Calculated properties

* CaNi$_{2}$As$_{2}$ (P4/nmm): TM (remark: doubtful: the k-mesh, or the interpolation on it, may be too coarse) D(E) averaged from about 0.2 eV below to about 0.2 eV above E$_{F}$ 0.619 states/eV per atom
* Zr$_{4}$PSe$_{5}$ (C2/m), +0.8% (001) biaxial strain: DFT-PBEsol D(E) averaged from about 0.2 eV below to about 0.2 eV above E$_{F}$ 0.342 states/eV per atom, total energy per atom referenced to zero strain 1.390 meV per atom, mean biaxial stress (tension positive) 1.250 GPa